Crystal, Space group, Functional, Result
Ba₃(AsO₄)₂(011̄5) surface, R3̄m, r²SCAN, surface energy 0.65 J/m2
NaBeAs(0001) surface, P6₃/mmc, r2SCAN+rVV10, ionization potential 1.89 eV